Computed values

At the HISS level, Sn<sub>3</sub>Ge<sub>5</sub> (P-4m2, no. 115) (+1.5% biaxial strain in the (110) plane, other dimensions held) shows an electronic DOS in a window of about ±0.2 eV centered on the Fermi energy of 0.006 states/eV per atom, an elastic strain energy of 5.510 meV/atom and an average in-plane stress (tensile positive) of 2.096 GPa.
At the HSE06 level, Pb<sub>3</sub>SnS<sub>2</sub>Se<sub>2</sub> (Cmmm, no. 65) shows a theoretical minimum direct energy gap of 0.180 eV.
At the r2SCAN+rVV10 level, Sc2AlSi2 (P4/mbm) shows an E<sub>f</sub> of -0.76 eV per atom.
At the LDA level, Hf2TiSSe5 (Cm) shows an electronic DOS in a window of about ±0.2 eV centered on the Fermi energy of 0.142 states/eV per atom.
According to r2SCAN+SOC, La<sub>4</sub>Ga<sub>2</sub>Al (R-3m, no. 166) has a V/N of 29.6 Å³/atom.
At the PBEsol level, Mo<sub>6</sub>B<sub>3</sub>C (Amm2, no. 38) (-1% biaxial strain in the (001) plane) shows an electronic DOS in a window of about ±0.2 eV centered on the Fermi energy of 0.499 states/eV per atom, an elastic strain energy of 2.839 meV/atom and an average in-plane stress (tensile positive) of -4.080 GPa.
According to PBEsol, Ga4AlAs5 (I-4) has an E<sub>f</sub> of -0.34 eV per atom.
At the DD-RSH-CAM level, ScAlN<sub>2</sub> (P-4m2, no. 115) shows a theoretical bandgap energy of 3.87 eV.